Computed values

pyrophyllite dehydroxylate (Al2Si4O11), uniaxial strain ∥ [010]: -0.75% / rVV10 / energy relative to the unstrained structure 0.350 meV atom⁻¹ / σ_uniaxial (tensile > 0) -1.131 GPa
Cd4Zn3S5Te2 (#160), (0001) in-plane biaxial strain of +0.5% / Stillinger-Weber (force field) / energy relative to the unstrained structure 0.578 meV atom⁻¹ / mean biaxial stress (tension positive) 0.745 GPa
TeO3 (R-3c), +2.4% biaxial strain in the (0001) plane, other dimensions held / r²SCAN / energy relative to the unstrained structure 7.370 meV atom⁻¹ / mean biaxial stress (tension positive) 4.605 GPa
Hg3Zn2Te5 (#119), uniaxial strain ∥ [001]: +2.4% / BEEF-vdW / energy relative to the unstrained structure 1.526 meV atom⁻¹ / σ_uniaxial (tensile > 0) 0.605 GPa
NaAg3ZrSe4 (#215), (111) in-plane biaxial strain of -2% / GGA-PBEsol / energy relative to the unstrained structure 2.182 meV atom⁻¹ / mean biaxial stress (tension positive) -0.643 GPa
4H-SiC (P63mc), +3% biaxial strain in the (10-10) plane / r²SCAN / energy relative to the unstrained structure 31.51 meV atom⁻¹ / mean biaxial stress (tension positive) 15.56 GPa
MgZnO2 (#115), (001) in-plane biaxial strain of -1.5% / rigid-ion Morse (force field) / energy relative to the unstrained structure 1.275 meV atom⁻¹ / mean biaxial stress (tension positive) -1.193 GPa
zinc-blende MgSe (#216), (111) in-plane biaxial strain of +2.4%, no out-of-plane cell relaxation / GGA-PBEsol / energy relative to the unstrained structure 9.807 meV atom⁻¹ / mean biaxial stress (tension positive) 2.430 GPa
MgHgSn2As3P (#1), (001) in-plane biaxial strain of +1.5% / DFT-LDA / energy relative to the unstrained structure 2.599 meV atom⁻¹ / mean biaxial stress (tension positive) 1.048 GPa
Sr2AsI (R-3m), -1.5% uniaxial strain along [1-100] / CHGNet 0.3.0+D3(BJ) (machine-learned potential) / energy relative to the unstrained structure 0.414 meV atom⁻¹ / σ_uniaxial (tensile > 0) -0.274 GPa
Mg2Si (#225), under +4.5% shear between [001] and [110] / DFT-LDA / energy relative to the unstrained structure 6.336 meV atom⁻¹ / shearing stress (τ) 2.120 GPa
Fr4Na4Te3Se (#107), uniaxial strain ∥ [110]: +3% / r2SCAN+D3(BJ) / energy relative to the unstrained structure 2.701 meV atom⁻¹ / σ_uniaxial (tensile > 0) 0.721 GPa
rock-salt PbTe (Fm-3m), +1.5% uniaxial strain along [110] / WC / energy relative to the unstrained structure 1.118 meV atom⁻¹ / σ_uniaxial (tensile > 0) 0.705 GPa
Hg2GeSiAs4 (I-4), -2% uniaxial strain along [001] / r²SCAN / energy relative to the unstrained structure 1.533 meV atom⁻¹ / σ_uniaxial (tensile > 0) -0.967 GPa
wurtzite InP, ε = +1.5% along [1-100], all other strain components zero / r²SCAN / energy relative to the unstrained structure 2.114 meV atom⁻¹ / σ_uniaxial (tensile > 0) 1.749 GPa
Ga2SeS (#160), (0001) in-plane biaxial strain of +2%, no out-of-plane cell relaxation / r2SCAN+D3(BJ) / energy relative to the unstrained structure 7.189 meV atom⁻¹ / mean biaxial stress (tension positive) 2.574 GPa